{"compound": "tetragonal HfRh4Zn2Al", "space_group": "P4/mmm, no. 123", "method": "r²SCAN", "⟨ε2^inter⟩ (800–2500 nm)": 25}
{"compound": "tetragonal HfCo4Al8", "space_group": "I4/mmm, no. 139", "method": "r²SCAN", "intensity reflection coefficient at 450 nm [%]": 43, "intensity reflection coefficient at 550 nm [%]": 45, "intensity reflection coefficient at 633 nm [%]": 48, "intensity reflection coefficient at 650 nm [%]": 49}
{"compound": "rhombohedral NaAg2AcCl6", "space_group": "R3, no. 146", "method": "r2SCAN+rVV10", "Ag–Cl nearest-neighbor distance [Å]": 2.67, "Na–Cl nearest-neighbor distance [Å]": 2.75, "Ac–Cl nearest-neighbor distance [Å]": 2.87}
{"compound": "Ge2TeS2", "space_group": "Cc", "method": "r2SCAN+rVV10", "energy separation ΔE to the next valence band [eV]": 0.16}